First-principles data

Ba4ZrSe6 in R-3c, at 300 K by r²SCAN+rVV10 => lattice thermal conductivity κL 1.2 W/m-K, κL (isotopically pure) 1.2 W/m-K, κL at 100 nm grain size 0.99 W/m-K, lattice component of thermal diffusivity 0.97 mm²/s, CV 1.28 MJ/(m³ K), heat-capacity-weighted anharmonic phonon linewidth as a percentage of frequency 1.9
BeSe2Zn in P3m1 by r2SCAN meta-GGA => single-axis rms displacement u_rms (Zn, 298 K) 0.102 Å, single-axis rms displacement u_rms (Be, 298 K) 0.101 Å, single-axis rms displacement u_rms (Se, 298 K) 0.086 Å
calcium silicon nitride (CaSiN2) in Pbca by r2SCAN meta-GGA => mean Ca on-site force constant 127 N/m, mean Si on-site force constant 544 N/m, mean N on-site force constant 330 N/m
SnSeS in P63mc by r²SCAN+rVV10 => single-axis rms displacement u_rms (Sn, 0 K) 0.040 Å, single-axis rms displacement u_rms (Se, 0 K) 0.044 Å, single-axis rms displacement u_rms (S, 0 K) 0.053 Å
BH3Mg3O6 in P6_3/m, electrons as charge carriers by r²SCAN+SOC => Seebeck coefficient at 900 K and a carrier concentration of 1e+18 cm⁻³ -609 uV/K, Seebeck coefficient at 900 K and a carrier concentration of 1e+19 cm⁻³ -412 uV/K, Seebeck coefficient at 900 K and a carrier concentration of 1e+20 cm⁻³ -221 uV/K, Seebeck coefficient at 900 K and a carrier concentration of 1e+21 cm⁻³ -66 uV/K
Br6Rb2W in C2/m by r²SCAN+U+rVV10 => single-axis rms displacement u_rms (Rb, 0 K) 0.062 Å, single-axis rms displacement u_rms (W, 0 K) 0.037 Å, single-axis rms displacement u_rms (Br, 0 K) 0.056 Å
BaCrAsO6 in P312, at 600 K by r²SCAN+U => cubic-to-harmonic force ratio in percent at classical thermal displacements 19, percent 4-phonon contribution to τ⁻¹ of heat-carrying phonons 11, percent of lattice heat conduction due to interband phonon tunneling 19
In2Ru2O7 in Fd-3m by r2SCAN meta-GGA (remark: has imaginary modes; without LO-TO splitting) => top zone-centre optical mode 748 cm^-1
Fe2O18Se6Sr3 in R-3c, at 600 kelvin by r²SCAN+U => a-axis κph within one 100 nm crystallite 1.2 W/m-K, κL ∥ b (within one 100 nm grain) 1.2 W/m-K, lattice thermal conductivity along the c axis within a single 100 nm grain 0.96 W/m-K
Ba4BiOP in I4mm by r²SCAN+rVV10 => V/N 34.6 Å^3/atom
CoCu4Ge2S7 in C2 by r2SCAN meta-GGA => ω_max 398 cm^-1, maximum ωLO(Γ) 393 cm^-1, phonon band centre 214 cm^-1, equivalent Debye temperature for the first phonon frequency moment 410 K, largest gap in the phonon spectrum 61 cm^-1, zero-point vibrational energy 39.8 meV/atom
AsO4V in P2_1/c, at 300 kelvin by r2SCAN meta-GGA => a-axis κph within one 100 nm crystallite 1.9 W/m-K, κL ∥ b (within one 100 nm grain) 1.6 W/m-K, lattice thermal conductivity along the c axis within a single 100 nm grain 1.1 W/m-K
FeGaS7Tb3 in P6_3 by r2SCAN meta-GGA => mean Tb on-site force constant 116 N/m, mean Fe on-site force constant 70 N/m, mean Ga on-site force constant 200 N/m, mean S on-site force constant 123 N/m
K2PdAs2 in Cmcm, electrons by r²SCAN+SOC (remark: The undoped crystal's own electrons and holes change the coefficient by 10 μV/K or more up to 10¹⁸ per cm³ at 600 K and up to 10¹⁹ at 900 K, and the second set's often at heavier doping and lower temperature too. Those values hang on the gap, and on giving electrons and holes the same relaxation time. r2SCAN usually makes a gap too narrow. HSE06 gives these bands a gap of 1.53 eV) => Seebeck coefficient at 900 K and a carrier concentration of 1e+18 cm⁻³ -2 uV/K, Seebeck coefficient at 900 K and a carrier concentration of 1e+19 cm⁻³ -406 uV/K, Seebeck coefficient at 900 K and a carrier concentration of 1e+20 cm⁻³ -384 uV/K, Seebeck coefficient at 900 K and a carrier concentration of 1e+21 cm⁻³ -194 uV/K
Ga2O7V2 in C2/c by r²SCAN+U (remark: without LO-TO splitting) => top zone-centre optical mode 890 cm^-1
thallium(I) tungstate (Tl2WO4) in P-3m1, holes by r²SCAN+SOC => Seebeck coefficient at 600 K and a carrier concentration of 1e+18 cm⁻³ 744 uV/K, Seebeck coefficient at 600 K and a carrier concentration of 1e+19 cm⁻³ 545 uV/K, Seebeck coefficient at 600 K and a carrier concentration of 1e+20 cm⁻³ 346 uV/K, Seebeck coefficient at 600 K and a carrier concentration of 1e+21 cm⁻³ 143 uV/K